Simulation summary

## inward diffusion of N at the Ru(10-11) surface, the most weakly bound atom of an adsorbed layer of 4.5 N atoms/nm² (3 per cell), with the others left on the surface, from its most stable site on the surface to that up to 2.15 Å deep
r2SCAN+rVV10 on rescaled rev-vdW-DF2 geometries results
remark: not checked against measurements
overall barrier (without zero-point energy): 1.82 eV

## (110) surface of aluminum, initially bare, with 1.1 oxygen atoms added per square nanometer, recoil ejection of Al from the surface, single MD trajectory, 5.551 eV outward normal recoil of Al (6 Al-Al, 1 Al-O surface bonds, depth 0.43 Å below the top atom), cell area 0.90 nm², 0 K
r2SCAN molecular dynamics results
rise of the Al (at 73.67 fs): 3.52 Å
rise of the Al (at 91.44 fs): 4.01 Å
rise of the Al (at 112.44 fs): 4.51 Å